According to r²SCAN, an ordered alloy with As on 1 of 8 N sites in AlN (P63mc) (wurtzite structure, neutral Al8N7As cell of symmetry P3m1, in tension along [0001], other stresses relaxed) has a stored elastic energy at 11.2% elongation of 125.8 meV atom⁻¹ and a stored elastic energy at 11.9% elongation of 137.9 meV atom⁻¹.